First-principles data

1. R-3m YOF(0001) on Pm-3m RuAl(111): r²SCAN+rVV10 (remark: an idealized interface; this method failed its lab check) inverse interface capacitance with relaxed ions 0.4 m²/F, added equivalent oxide thickness with relaxed ions 0.1 Å
2. YScO3(110)/Ru(10-11) stack: r²SCAN+rVV10 (remark: an idealized interface; this method failed its lab check) inverse interface capacitance with relaxed ions 0.9 m²/F, added equivalent oxide thickness with relaxed ions 0.3 Å
3. P-3m1 Mg(OH)2(0001) on I4/mmm WSi2(001): r²SCAN+rVV10 (remark: an idealized interface; this method failed its lab check) inverse interface capacitance with relaxed ions 0.0 m²/F, added equivalent oxide thickness with relaxed ions 0.0 Å
4. Si2CN4(100)/Pt(111) stack: r²SCAN+rVV10 (remark: an idealized interface; this method failed its lab check) inverse interface capacitance with relaxed ions -2.0 m²/F, added equivalent oxide thickness with relaxed ions -0.7 Å